PBE0@PBE gives the (001) surface of rutile SnO2 in P42/mnm (4.8 Å film) a CBM depth below vacuum of 5.22 eV. When SnO2 (P42/mnm) is measured, the electron affinity is 4.9 eV.
HSE06@PBE gives an isolated sheet of CdI2-type magnesium iodide (number of layers: 4) a VBM depth below vacuum of 6.97 eV.
DFT (PBE) predicts that the (0001) facet of Cu$_{3}$Sn in P6$_{3}$/mmc, No. 194 (thickness t = 10.8 Å) has a mean density of states in a window of roughly ±0.2 eV centred on E$_{F}$ of 0.400 states/eV per atom.
PBE+D3(BJ) predicts that WMoTe4 in Pmn21 has a cell volume per atom of 24.5 Å³ per atom.